* Si: the Si(001) surface with 1 Hf, 1 N and 1 H added, and 1 Si removed, structure b46453: PBEsol E − E_initial 0.09 eV